Relaxed structures from a DFT study of SiH2Cl adsorbed on Si-terminated IrSi(011) (axes b < a < c) precovered with 2.5 CH2CHCH2 per nm²

They can include metastable forms and reference structures, such as a clean host or a free molecule. Learned potentials proposed many of the starting structures, and made any amorphous part.

A slab (C12ClH22Ir48Si49), relaxed in rev-vdW-DF2 with the first 48 atoms held:
132
Lattice="13.176 0 0 -5.5698 11.9409 0 0 0 22.5" pbc="T T F"
Si 6.923 2.416 6
Si -0.296 2.818 6
Si 2.237 5.401 6
Si 8.194 5.803 6
Si -2.449 8.386 6
Si 3.507 8.788 6
Si 6.04 11.371 6
Si -1.179 11.774 6
Ir 0.398 0.6 6.788
Ir 4.62 2.107 6.788
Ir 8.888 3.585 6.788
Ir -0.066 5.092 6.788
Ir 4.201 6.571 6.788
Ir 8.423 8.078 6.788
Ir -0.485 9.556 6.788
Ir 3.737 11.063 6.788
Ir 6.696 0.194 7.05
Ir 10.963 1.672 7.05
Ir 2.009 3.179 7.05
Ir 6.277 4.657 7.05
Ir -2.677 6.164 7.05
Ir 1.59 7.643 7.05
Ir 5.812 9.15 7.05
Ir -3.096 10.628 7.05
Si 2.703 0.961 7.837
Si 8.66 1.364 7.837
Si 11.193 3.947 7.837
Si 3.973 4.349 7.837
Si 6.506 6.932 7.837
Si -0.713 7.334 7.837
Si 1.82 9.917 7.837
Si 7.777 10.319 7.837
Si 12.434 0.724 8.916
Si 5.215 1.126 8.916
Si 7.747 3.709 8.916
Si 0.528 4.111 8.916
Si 3.061 6.694 8.916
Si 9.018 7.096 8.916
Si -1.625 9.68 8.916
Si 4.331 10.082 8.916
Ir 10.131 0.415 9.704
Ir 1.222 1.894 9.704
Ir 5.444 3.401 9.704
Ir 9.712 4.879 9.704
Ir 0.758 6.386 9.704
Ir 5.025 7.864 9.704
Ir -3.929 9.371 9.704
Ir 0.339 10.849 9.704
Ir 7.518 1.503 9.906
Ir 11.788 2.959 9.931
Ir 2.822 4.474 9.916
Ir 7.103 5.933 9.934
Ir -1.866 7.467 9.886
Ir 2.431 8.937 9.931
Ir 6.625 10.45 9.922
Ir -2.257 11.91 9.879
Si 3.503 2.26 10.694
Si -1.2 5.27 10.662
Si 4.817 5.629 10.651
Si 7.295 8.243 10.7
Si 0.143 8.604 10.697
Si 2.589 11.246 10.697
Si -4.528 11.585 10.663
Si 9.477 2.652 10.767
Si 0.093 2.003 11.867
Si 6.074 2.399 11.862
Si 8.581 4.975 11.867
Si 1.378 5.435 11.882
Si 3.914 8.004 11.882
Si -3.325 8.362 11.899
Si -0.778 10.97 11.895
Si 5.152 11.388 11.866
Ir 2.065 3.188 12.536
Ir -2.583 6.138 12.494
Ir -3.123 10.688 12.468
Ir 6.796 0.197 12.551
Ir 10.956 1.734 12.565
Ir -0.552 4.218 12.611
Ir 3.669 5.735 12.641
Ir 1.598 7.715 12.576
Ir 5.894 9.183 12.578
Ir 7.44 11.694 12.629
Ir 4.125 1.228 12.673
Ir 6.262 4.679 12.673
Ir 7.917 7.185 12.658
Ir -1.055 8.721 12.67
Ir 3.226 10.196 12.659
Ir 8.351 2.777 12.969
Si 1.83 0.868 13.527
Si -0.39 6.503 13.535
Si 5.612 6.911 13.548
Si 8.199 9.478 13.536
Si 9.042 0.483 13.613
Si 4.298 3.481 13.555
Si 10.403 3.976 13.623
Si 0.897 9.922 13.567
H 8.037 2.417 14.604
Si 7.096 3.945 14.704
C 11.028 1.697 14.791
C 2.054 3.127 14.785
C 1.505 7.716 14.82
C 5.967 9.124 14.822
H 12.033 1.307 14.992
H 1.247 3.823 15.046
H 2.502 7.353 15.097
H 5.255 9.91 15.094
C 1.73 1.694 15.228
C 3.43 3.623 15.245
C 0.406 6.733 15.24
C 5.479 7.738 15.248
C 9.955 0.702 15.27
C 10.886 3.149 15.279
C 1.275 9.166 15.275
C 7.399 9.469 15.261
H 3.405 4.687 15.54
H -1.323 3.548 15.632
H 0.829 5.783 15.605
H 4.423 7.766 15.563
H 4.848 11.703 15.606
H 0.725 1.613 15.671
H 6.242 3.274 15.73
H 2.196 9.62 15.678
H 7.46 10.471 15.718
Cl 8.181 5.278 15.919
H 2.457 1.291 15.951
H -0.272 7.129 16.013
H 7.825 8.732 15.96
H 0.474 9.265 16.024
H 9.329 1.084 16.093
H 3.848 3.036 16.077
H 10.148 3.271 16.087
H 6.075 7.281 16.052

A slab (C12ClH22Ir48Si49), relaxed in rev-vdW-DF2 with the first 48 atoms held:
132
Lattice="13.176 0 0 -5.5698 11.9409 0 0 0 22.5" pbc="T T F"
Si 6.923 2.416 6
Si -0.296 2.818 6
Si 2.237 5.401 6
Si 8.194 5.803 6
Si -2.449 8.386 6
Si 3.507 8.788 6
Si 6.04 11.371 6
Si -1.179 11.774 6
Ir 0.398 0.6 6.788
Ir 4.62 2.107 6.788
Ir 8.888 3.585 6.788
Ir -0.066 5.092 6.788
Ir 4.201 6.571 6.788
Ir 8.423 8.078 6.788
Ir -0.485 9.556 6.788
Ir 3.737 11.063 6.788
Ir 6.696 0.194 7.05
Ir 10.963 1.672 7.05
Ir 2.009 3.179 7.05
Ir 6.277 4.657 7.05
Ir -2.677 6.164 7.05
Ir 1.59 7.643 7.05
Ir 5.812 9.15 7.05
Ir -3.096 10.628 7.05
Si 2.703 0.961 7.837
Si 8.66 1.364 7.837
Si 11.193 3.947 7.837
Si 3.973 4.349 7.837
Si 6.506 6.932 7.837
Si -0.713 7.334 7.837
Si 1.82 9.917 7.837
Si 7.777 10.319 7.837
Si 12.434 0.724 8.916
Si 5.215 1.126 8.916
Si 7.747 3.709 8.916
Si 0.528 4.111 8.916
Si 3.061 6.694 8.916
Si 9.018 7.096 8.916
Si -1.625 9.68 8.916
Si 4.331 10.082 8.916
Ir 10.131 0.415 9.704
Ir 1.222 1.894 9.704
Ir 5.444 3.401 9.704
Ir 9.712 4.879 9.704
Ir 0.758 6.386 9.704
Ir 5.025 7.864 9.704
Ir -3.929 9.371 9.704
Ir 0.339 10.849 9.704
Ir 7.521 1.5 9.904
Ir 11.788 2.964 9.935
Ir 2.821 4.467 9.912
Ir 7.102 5.928 9.934
Ir -1.847 7.495 9.942
Ir 2.443 8.939 9.878
Ir 6.625 10.452 9.923
Ir -2.258 11.906 9.877
Si 4.816 5.628 10.647
Si 3.504 2.255 10.691
Si -1.19 5.26 10.673
Si 7.285 8.242 10.696
Si 0.173 8.612 10.678
Si 2.607 11.226 10.705
Si -4.53 11.59 10.666
Si 9.475 2.648 10.772
Si 0.09 2.006 11.873
Si 6.07 2.39 11.862
Si 8.563 4.963 11.864
Si 1.386 5.41 11.881
Si 3.907 7.995 11.887
Si -3.371 8.339 11.882
Si -0.792 10.928 11.915
Si 5.141 11.389 11.873
Ir 1.561 7.731 12.438
Ir 6.793 0.179 12.516
Ir 2.069 3.178 12.539
Ir -2.598 6.106 12.47
Ir -3.147 10.676 12.465
Ir 10.953 1.742 12.571
Ir -0.542 4.23 12.648
Ir 3.655 5.729 12.631
Ir 5.886 9.181 12.576
Ir 7.425 11.695 12.629
Ir 4.126 1.207 12.663
Ir 6.252 4.674 12.675
Ir 7.896 7.17 12.653
Ir -1.137 8.636 12.674
Ir 3.232 10.185 12.701
Ir 8.338 2.767 12.974
Si 1.829 0.86 13.528
Si -0.318 6.496 13.543
Si 5.592 6.906 13.549
Si 8.178 9.473 13.537
Si 0.963 9.844 13.523
Si 9.04 0.484 13.616
Si 4.297 3.465 13.552
Si 10.392 3.972 13.63
H 8.024 2.418 14.61
Si 7.093 3.952 14.706
C 11.018 1.7 14.801
C 2.062 3.128 14.79
C 5.948 9.12 14.82
C -0.856 8.661 14.915
H 12.021 1.308 14.999
H 1.276 3.85 15.05
H -1.891 8.951 15.144
H 5.263 9.932 15.086
C 1.708 1.7 15.224
C 3.45 3.592 15.249
C 5.406 7.751 15.235
C 9.942 0.707 15.278
C 10.874 3.15 15.291
C -0.527 7.225 15.305
C 7.389 9.418 15.268
C 0.175 9.712 15.254
H 4.329 7.803 15.465
H -0.287 10.686 15.482
H 0.689 1.637 15.637
H -1.334 3.551 15.639
H 3.444 4.65 15.565
H 4.832 11.707 15.616
H 6.241 3.294 15.742
H -1.38 6.733 15.799
H 7.471 10.396 15.771
Cl 8.18 5.298 15.911
H 0.373 7.14 15.933
H 7.802 8.639 15.928
H 2.405 1.291 15.973
H 9.314 1.092 16.097
H 3.866 2.979 16.062
H 10.137 3.27 16.099
H 5.939 7.292 16.082
H 0.868 9.43 16.062

A slab (C12ClH22Ir48Si49), relaxed in rev-vdW-DF2 with the first 48 atoms held:
132
Lattice="13.176 0 0 -5.5698 11.9409 0 0 0 22.5" pbc="T T F"
Si 6.923 2.416 6
Si -0.296 2.818 6
Si 2.237 5.401 6
Si 8.194 5.803 6
Si -2.449 8.386 6
Si 3.507 8.788 6
Si 6.04 11.371 6
Si -1.179 11.774 6
Ir 0.398 0.6 6.788
Ir 4.62 2.107 6.788
Ir 8.888 3.585 6.788
Ir -0.066 5.092 6.788
Ir 4.201 6.571 6.788
Ir 8.423 8.078 6.788
Ir -0.485 9.556 6.788
Ir 3.737 11.063 6.788
Ir 6.696 0.194 7.05
Ir 10.963 1.672 7.05
Ir 2.009 3.179 7.05
Ir 6.277 4.657 7.05
Ir -2.677 6.164 7.05
Ir 1.59 7.643 7.05
Ir 5.812 9.15 7.05
Ir -3.096 10.628 7.05
Si 2.703 0.961 7.837
Si 8.66 1.364 7.837
Si 11.193 3.947 7.837
Si 3.973 4.349 7.837
Si 6.506 6.932 7.837
Si -0.713 7.334 7.837
Si 1.82 9.917 7.837
Si 7.777 10.319 7.837
Si 12.434 0.724 8.916
Si 5.215 1.126 8.916
Si 7.747 3.709 8.916
Si 0.528 4.111 8.916
Si 3.061 6.694 8.916
Si 9.018 7.096 8.916
Si -1.625 9.68 8.916
Si 4.331 10.082 8.916
Ir 10.131 0.415 9.704
Ir 1.222 1.894 9.704
Ir 5.444 3.401 9.704
Ir 9.712 4.879 9.704
Ir 0.758 6.386 9.704
Ir 5.025 7.864 9.704
Ir -3.929 9.371 9.704
Ir 0.339 10.849 9.704
Ir 7.527 1.509 9.917
Ir -1.384 2.965 9.935
Ir 2.821 4.466 9.913
Ir 7.1 5.927 9.93
Ir -1.847 7.493 9.945
Ir 2.444 8.941 9.88
Ir 6.624 10.451 9.925
Ir -2.258 11.906 9.878
Si 3.503 2.254 10.695
Si -1.189 5.262 10.676
Si 4.815 5.627 10.653
Si 7.282 8.241 10.697
Si 0.173 8.612 10.676
Si 2.602 11.227 10.711
Si -4.531 11.591 10.664
Si 9.492 2.65 10.757
Si 8.549 4.95 11.847
Si 0.09 2.004 11.876
Si 6.055 2.393 11.869
Si 1.388 5.406 11.883
Si 3.904 7.991 11.889
Si -3.375 8.333 11.879
Si -0.796 10.924 11.914
Si 5.137 11.385 11.875
Ir 1.557 7.729 12.436
Ir 6.779 0.167 12.524
Ir 2.07 3.175 12.539
Ir -2.611 6.098 12.47
Ir -3.152 10.672 12.46
Ir 10.949 1.744 12.573
Ir -0.544 4.228 12.649
Ir 3.657 5.726 12.639
Ir 5.884 9.175 12.583
Ir 7.421 11.692 12.627
Ir 4.121 1.203 12.669
Ir 6.247 4.673 12.703
Ir 7.896 7.166 12.654
Ir -1.142 8.631 12.669
Ir 3.23 10.182 12.703
Ir 8.31 2.733 12.945
Si 1.824 0.854 13.528
Si -0.323 6.493 13.539
Si 8.177 9.467 13.535
Si 0.957 9.842 13.525
Si 9.037 0.477 13.626
Si 4.312 3.453 13.582
Si 10.383 3.961 13.618
Si 5.591 6.904 13.556
H 7.885 2.284 14.494
Si 7.394 4.178 14.647
C 10.99 1.719 14.815
C 2.039 3.122 14.784
C 5.953 9.111 14.83
C -0.863 8.659 14.912
H 12.001 1.349 15.016
H 1.241 3.834 15.038
H -1.898 8.95 15.139
H 5.247 9.904 15.099
C 1.699 1.691 15.223
H 8.39 5.146 15.205
C 9.929 0.711 15.288
C 10.816 3.17 15.302
C 3.414 3.599 15.254
C -0.534 7.223 15.3
C 5.45 7.728 15.253
C 7.388 9.444 15.268
C 0.167 9.71 15.254
H 4.386 7.758 15.543
H -0.294 10.684 15.482
H 0.684 1.617 15.645
H 3.403 4.663 15.55
H 4.831 11.719 15.632
H -1.41 3.579 15.684
H 7.455 10.441 15.736
H -1.387 6.731 15.794
H 0.365 7.138 15.928
H 2.407 1.29 15.966
H 7.811 8.698 15.958
H 9.288 1.092 16.099
H 3.822 3.005 16.084
H 10.05 3.275 16.087
H 6.029 7.27 16.071
H 0.858 9.428 16.063
Cl 6.534 3.509 16.452

A slab (C12H20Ir48Si48), relaxed in rev-vdW-DF2 with the first 48 atoms held:
128
Lattice="13.176 0 0 -5.5698 11.9409 0 0 0 22.5" pbc="T T F"
Si 6.923 2.416 6
Si -0.296 2.818 6
Si 2.237 5.401 6
Si 8.194 5.803 6
Si -2.449 8.386 6
Si 3.507 8.788 6
Si 6.04 11.371 6
Si -1.179 11.774 6
Ir 0.398 0.6 6.788
Ir 4.62 2.107 6.788
Ir 8.888 3.585 6.788
Ir -0.066 5.092 6.788
Ir 4.201 6.571 6.788
Ir 8.423 8.078 6.788
Ir -0.485 9.556 6.788
Ir 3.737 11.063 6.788
Ir 6.696 0.194 7.05
Ir 10.963 1.672 7.05
Ir 2.009 3.179 7.05
Ir 6.277 4.657 7.05
Ir -2.677 6.164 7.05
Ir 1.59 7.643 7.05
Ir 5.812 9.15 7.05
Ir -3.096 10.628 7.05
Si 2.703 0.961 7.837
Si 8.66 1.364 7.837
Si 11.193 3.947 7.837
Si 3.973 4.349 7.837
Si 6.506 6.932 7.837
Si -0.713 7.334 7.837
Si 1.82 9.917 7.837
Si 7.777 10.319 7.837
Si 12.434 0.724 8.916
Si 5.215 1.126 8.916
Si 7.747 3.709 8.916
Si 0.528 4.111 8.916
Si 3.061 6.694 8.916
Si 9.018 7.096 8.916
Si -1.625 9.68 8.916
Si 4.331 10.082 8.916
Ir 10.131 0.415 9.704
Ir 1.222 1.894 9.704
Ir 5.444 3.401 9.704
Ir 9.712 4.879 9.704
Ir 0.758 6.386 9.704
Ir 5.025 7.864 9.704
Ir -3.929 9.371 9.704
Ir 0.339 10.849 9.704
Ir 7.505 1.495 9.884
Ir -1.376 2.96 9.925
Ir 2.823 4.482 9.925
Ir 7.113 5.941 9.884
Ir -1.868 7.465 9.884
Ir 2.427 8.931 9.925
Ir 6.626 10.453 9.925
Ir -2.26 11.911 9.884
Si 3.49 2.269 10.701
Si 9.512 2.63 10.701
Si -1.198 5.268 10.673
Si 4.838 5.619 10.673
Si 7.293 8.239 10.701
Si 0.139 8.6 10.701
Si 2.605 11.238 10.673
Si -4.535 11.589 10.673
Si 0.106 2.025 11.89
Si 6.036 2.404 11.897
Si 8.558 4.993 11.897
Si 1.349 5.43 11.89
Si 3.909 7.995 11.89
Si -3.337 8.374 11.897
Si -0.815 10.964 11.897
Si 5.152 11.4 11.89
Ir 6.776 0.18 12.488
Ir 6.23 4.724 12.487
Ir -2.597 6.151 12.487
Ir -3.143 10.695 12.487
Ir 10.958 1.748 12.578
Ir 2.08 3.207 12.578
Ir -0.58 4.228 12.643
Ir 3.635 5.739 12.644
Ir 1.585 7.718 12.578
Ir 5.883 9.177 12.578
Ir 3.223 10.198 12.644
Ir 7.438 11.71 12.644
Ir 4.109 1.225 12.671
Ir 8.305 2.749 12.672
Ir 7.911 7.196 12.671
Ir -1.068 8.719 12.671
Si 4.379 3.51 13.549
Si 10.261 3.96 13.549
Si 8.182 9.48 13.549
Si 0.888 9.93 13.549
Si 8.969 0.533 13.552
Si 1.82 0.89 13.551
Si -0.404 6.504 13.551
Si 5.624 6.86 13.551
C 10.875 1.77 14.819
C 2.137 3.14 14.82
C 1.5 7.741 14.82
C 5.94 9.11 14.82
H 11.874 1.412 15.096
H 1.391 3.895 15.097
H 2.499 7.382 15.097
H 5.195 9.865 15.097
C 9.779 0.788 15.249
C 1.709 1.731 15.249
C 0.403 6.759 15.25
C 5.511 7.702 15.249
C 10.645 3.224 15.263
C 3.552 3.544 15.264
C 1.271 9.195 15.264
C 7.356 9.513 15.264
H 0.671 1.718 15.618
H 0.829 5.813 15.621
H 4.472 7.689 15.617
H 4.636 11.782 15.618
H -1.611 3.681 15.664
H 3.578 4.57 15.667
H 2.191 9.652 15.664
H 7.383 10.539 15.668
H 9.106 1.189 16.024
H 2.357 1.291 16.024
H 3.986 2.859 16.009
H 9.842 3.328 16.011
H -0.271 7.162 16.022
H 6.158 7.261 16.024
H 7.789 8.827 16.008
H 0.469 9.299 16.011
